Formula & Space group & System & Functional & Remark & Result \\
\hline
RbAg3S2 & C2/m & V on Ag's site, site 4i at 0.4 0 0.35, in the growth that favours it most & r2SCAN with HSE06 band edges & further charges may be stable & defect formation energy E^f for a mid-gap Fermi level 1.68 eV \\
B2 PdAl(100) slab & #221 & top layer a half layer of Pd, then Al & r²SCAN & - & surface energy per unit area 1.89 J m-2 \\
BiScTeO$_{6}$(10-10) slab & #163 & top layer Sc (out of ScTe), then 2 O, 2 O, Te (out of ScTe) and 2 O, from the bulk band edges & HSE & - & EA 2.71 eV \\
MnRh$_{5}$Al$_{4}$(110) slab & #123 & top layer MnRh$_{5}$Al$_{4}$, then MnRh$_{5}$Al$_{4}$ & r²SCAN & - & sphere-integrated magnetisation of the outermost rhodium atoms 0.12 μB; sphere-integrated magnetisation of the outermost manganese atoms 4.19 μB \\
YRh$_{3}$Si$_{2}$(101) slab & #74 & top layer Rh, then 2 Si and, on the other side, top layer 2 Si, then YRh$_{2}$ & r²SCAN & - & avg. surface energy γ$_{s}$ 1.91 J m-2; isotropic part of the mean tensile surface stress 1.7 N/m \\
HgBeSe$_{2}$ & #122 & mercury vacancy (VHg) & HSE & - & trap level E$_{t}$ − E$_{v}$ (2+/0) 0.46 eV; trap depth E$_{c}$ − E$_{t}$ (2+/0) 1.40 eV; trap level E$_{t}$ − E$_{v}$ (0/2−) 0.58 eV; trap depth E$_{c}$ − E$_{t}$ (0/2−) 1.28 eV \\
PbTe0.114S0.886 & Fm-3m & random alloy & r2SCAN+rVV10 & - & E$_{form}$ -0.63 eV per atom \\
Ba2In2O5 & Ima2 & N on O's site, site 4b at 0.25 0.63 0.37, in the growth that favours it most & r2SCAN with HSE06 band edges & - & defect formation energy E^f for a mid-gap Fermi level 2.70 eV \\
defect chalcopyrite ZnGa$_{2}$Te$_{4}$(100) slab & - & top layer 2 Te, then ZnGa$_{2}$, from the bulk band edges & HSE & - & EA 4.20 eV \\
Ca$_{2}$PO$_{3}$N(100) slab & #62 & top layer CaN, then a half layer of O, P and Ca, from the bulk band edges & r²SCAN & - & EA 0.66 eV \\
Ba3NiSb2O9 & P63/mmc & (10-10) surface, ending in half a plane of Ba2Ni2 over O, from the bulk band edges & r2SCAN+U & - & ionization potential (IP) 5.08 eV \\
Ba$_{4}$TiSb$_{4}$ & #137 & substitutional oxygen impurity at the antimony site (OSb) & r2SCAN+rVV10 with HSE06 band edges & - & number of unpaired electrons (q = +1) 0.00; number of unpaired electrons (q = 0) 1 \\
Co$_{3}$Ga$_{4}$(01-12) slab & #166 & top layer a half layer of Co, then 2 Ga & r²SCAN & - & WF 4.59 eV \\
GdHCl$_{2}$ & #194 & - & r2SCAN+rVV10 & - & layer thickness between outermost atomic planes 3.52 Å; layer strain upon isolation from the bulk 0.0 %; layer-to-layer distance in the crystal 6.46 Å; shortest distance between atoms in adjacent layers 3.67 Å \\
CoZr$_{2}$S$_{4}$(100) slab & #8 & top layer Co, then Co and 4 S and, on the other side, top layer 4 S, then 4 Zr, 4 S and Co & r²SCAN & - & avg. surface energy γ$_{s}$ 0.32 J m-2; isotropic part of the mean tensile surface stress -0.2 N/m \\
alpha-KHF$_{2}$ & - & interstitial copper atom ($\mathrm{Cu_{i}}$) & r2SCAN with HSE06 band edges & - & trap level E$_{t}$ − E$_{v}$ (2+/+) 3.47 eV; trap depth E$_{c}$ − E$_{t}$ (2+/+) 5.92 eV; trap level E$_{t}$ − E$_{v}$ (+/0) 7.28 eV; trap depth E$_{c}$ − E$_{t}$ (+/0) 2.12 eV; trap level E$_{t}$ − E$_{v}$ (0/−) 7.35 eV; trap depth E$_{c}$ − E$_{t}$ (0/−) 2.05 eV \\